First-principles data

tetragonal CdZn$_{4}$O$_{5}$ [I$\bar{4}$, #82], (100)-oriented surface, 3.7 Å thick film by DFT (PBEsol) -> calculated band gap 1.34 eV